DFT results

α-cristobalite SiO₂(101) terminated by 4.9 non-geminal single silanol groups per nm², reaction O-H* + SiCl4 → O-SiCl3* + HCl (first ligand exchange), 1.63 nm² cell by ωB97M-V//r²SCAN+rVV10 (remark: r2SCAN+rVV10 missed its lab check on barriers) → activation energy from the adsorbed state 0.92 eV, ΔE‡ measured from the infinitely separated reactants 0.47 eV, reverse barrier from the adsorbed products 1.41 eV, overall barrier height, largest energy difference between any state and a later, higher one, counting desorption 0.92 eV
otherwise H-covered Si(110), reaction SiH2Cl2(g) → SiHCl2* + H* (dissociative adsorption) at two top atoms that surface each other across a trough (bare Si and bare Si), 1.25 nm² cell by HSE06-D3(BJ)//r²SCAN+rVV10 (remark: r2SCAN+rVV10 missed its lab check on barriers; a barrierless path may exist) → activation energy from the adsorbed state 0.04 eV, ΔE‡ measured from the infinitely separated reactants -0.41 eV, activation energy for the back reaction 2.13 eV, Ea,overall (largest energy increase from any state to a later one) 0.04 eV
pristine Rh(111) surface, reaction AlMe2* → AlMe* + Me* (further dissociation; following AlMe3 → AlMe2* + Me*; the grafted Al is bonded to three Rh of the surface), 0.99 nm² cell by rev-vdW-DF2//r²SCAN+rVV10 (remark: not checked against measurements; its electronic state is in doubt; r2SCAN+rVV10's magnetism here may be an artefact) → Ea 0.01 eV, activation energy for the back reaction 0.04 eV
amorphous Ta₂O₅ with 4.7 OH/nm², reaction O-H* + Ru(tmm)(CO)3 → O-Ru(CO)3(tmm·H)* (Ru(tmm)(CO)3 = tricarbonyl(trimethylenemethane)ruthenium), 1.27 nm² cell by HSE06-D3(BJ)//r²SCAN+rVV10 (remark: r2SCAN+rVV10 missed its lab check on barriers; a lower path may exist; one patch of a glass that a learned potential made; the slab has a lower form) → activation barrier from the adsorbed state 1.25 eV, transition-state level, with the zero of energy at the separated reactants 0.14 eV
a-HfO₂ (6.7 OH/nm²) bearing O-MoO₂Cl* from O-H* + MoO₂Cl₂ → O-MoO₂Cl* + HCl, reaction MoO2Cl* + H2 → MoHOCl(OH)*, 1.19 nm² cell by HSE06-D3(BJ)//r²SCAN+rVV10 (remark: not checked against measurements; a lower path may exist; one patch of a glass that a learned potential made) → activation barrier from the adsorbed state 1.48 eV, transition-state level, with the zero of energy at the separated reactants 1.34 eV
fluorinated α-Al2O3(0001), with 10.2 F per nm², ligand transfer F* + Hhfac → hfac* + HF, which hands hfac to a top Al atom (originally bonded to 2 O and 2 F), 1.37 nm² cell by ωB97M-V//r²SCAN+rVV10 (remark: r2SCAN+rVV10 missed its lab check on barriers; the starting site has a lower form) → activation energy from the adsorbed state 0.69 eV, relative energy of the transition state, with the separated reactants as zero -0.59 eV, reverse barrier from the adsorbed products 0.39 eV, maximum energy climb along the path through desorption, from any state to a later one 0.69 eV
clean TiN (100) facet, reaction [C5H4N]* + Ru(EtCp)2 → EtCp* + [C5H4N]Ru(EtCp)* (Ru(EtCp)2 = bis(ethylcyclopentadienyl)ruthenium) at a full inhibitor layer of pyridine (bound by pyridine → C5H4N* + ½ H2; 4.5 per nm²), less one molecule per cell,, 1.78 nm² cell by r²SCAN+rVV10 (remark: not checked against measurements; a structure isn't fully relaxed; from a constrained structure, not a true saddle; its electronic state is in doubt) → activation barrier from the adsorbed state 6.09 eV
β-Si3N4(0001) with 6.0 Si-H and 6.0 NH per nm², reaction N-H* + HfCl4 → N-HfCl3* + HCl, 1.50 nm² cell by rev-vdW-DF2//r²SCAN+rVV10 (remark: r2SCAN+rVV10 missed its lab check on barriers; a lower path may exist) → activation barrier from the adsorbed state 2.12 eV, transition-state level, with the zero of energy at the separated reactants 1.55 eV
clean Si(001)-2x1, reaction NH3(g) → NH2* + H* (dissociative adsorption; NH2 goes to the Si atom and H to the Ge atom) at the two atoms of one dimer (bare Si and bare Ge), 2.36 nm² cell by HSE06-D3(BJ)//r²SCAN+rVV10 (remark: r2SCAN+rVV10 missed its lab check on barriers) → activation energy from the adsorbed state 1.35 eV, ΔE‡ measured from the infinitely separated reactants -0.33 eV, activation energy for the back reaction 1.53 eV
bare Cu(111), reaction C6H6 → C6H5* + H* (by C-H scission), 0.88 nm² cell by r²SCAN+rVV10 (remark: this method missed its lab check on barriers) → activation barrier from the adsorbed state 1.57 eV, transition-state level, with the zero of energy at the separated reactants 0.78 eV
adsorbate-free Sb-terminated Si(001) surface with 2×1 periodicity, reaction N (adatom) + Sb (top layer) → N (top layer) + Sb (adatom) (an adatom's exchange into the top layer), 2.36 nm² cell by HSE06-D3(BJ)//r²SCAN+rVV10 (remark: not checked against measurements) → Ea from an intermediate 0.68 eV, activation energy for the back reaction 2.49 eV
B/P co-doped amorphous silica (3 B and 2 P per 14 Si, Si₂₈B₆P₄O₇₅ supercell), reaction Si-O + H2O → Si-OH + H-O of one molecule with one Si-O bond, mean over 3 typical bonds by r²SCAN on r²SCAN+rVV10 geometries (remark: barely checked against measurements; the glass is a bond-switching model; probably about 0.2 eV too low, to judge by coupled cluster on molecules; at some sites a higher saddle may lie on the way; at some sites it includes the molecule's move from another atom, where it may react more easily) → activation energy relative to the molecule's lowest-energy state next to the bond 1.81 eV